Computed values

Calculations on an O atom (bonded to 2 Ga and 1 Zn at 1.83 to 2.04 Å) in a-InGaZnO4 (cooling rate 3 K/ps) (defect-free, quenched sample 4) with LAK on r2SCAN geometries (remark: such values missed their lab check; a learned potential made the glass) yield a quadrupole coupling C_Q of ¹⁷O of 4.25 MHz.